{"compound": "TiAlN2", "space_group": "I41/amd", "system": "S migration by the interstitial mechanism, at rest S takes a site of N and pushes that atom out", "method": "RPBE on rescaled r2SCAN geometries", "remark": "not checked against measurements; the small cell strains the interstitial, raising its energy; the small cell strains the saddle, raising its energy; a lower path may have been missed", "3D migration energy barrier Em without zero-point correction [eV]": 3.44, "3D diffusion barrier with r2SCAN zero-point correction [eV]": 3.43}
{"compound": "trinickel aluminide", "space_group": "Pm-3m", "system": "interstitial iodine (I_i) diffusion, at rest I takes a site of Al and pushes that atom out", "method": "PBEsol on rescaled r2SCAN geometries", "remark": "not checked against measurements; run without spin, though r2SCAN would give the crystal moments; the lowest interstitial has a host atom off its site, which may take a high barrier to reach; in the undisturbed crystal it would dissolve less, bind to vacancies much more strongly and perhaps move faster; the small cell strains the interstitial, raising its energy; the small cell strains the saddle, raising its energy; reaching this path from the most stable site may cost more", "3D migration energy barrier Em without zero-point correction [eV]": 1.10, "3D diffusion barrier with r2SCAN zero-point correction [eV]": 1.09}
{"compound": "pentatitanium trisilicide", "space_group": "P6_3/mcm", "system": "interstitial helium (He_i) diffusion", "method": "r2SCAN+rVV10 on rescaled r2SCAN geometries", "remark": "not checked against measurements", "3D migration energy barrier Em without zero-point correction [eV]": 2.48, "3D diffusion barrier with r2SCAN zero-point correction [eV]": 2.50}
{"compound": "CoSi", "space_group": "P213", "system": "N migration by the interstitial mechanism", "method": "RPBE on rescaled r2SCAN geometries", "remark": "not checked against measurements", "3D migration energy barrier Em without zero-point correction [eV]": 0.91, "3D diffusion barrier with r2SCAN zero-point correction [eV]": 0.85}